- gaseous RuBr2(CO)3, name: dibromotricarbonylruthenium: ωB97X-D3(BJ) min ∠C-Ru-C 91 °, largest ∠C–Ru–C 98 °